- ZB GaAs, Ga monovacancy, charge -2, spin 1/2, about C3v symmetry, nucleus: As with 4 Ga at 2.45 to 2.48 Å, 4.03 Å from the atom with the most spin, mean of 3 alike: DD-PBE0 on HSE06 geometries (remark: sensitive to the k-mesh; the isotropic part lacks core polarization) isotropic part of the ⁷⁵As hyperfine interaction 21.3 MHz, b(⁷⁵As) (anisotropic hf term, A∥ = a + 2b) 16.8 MHz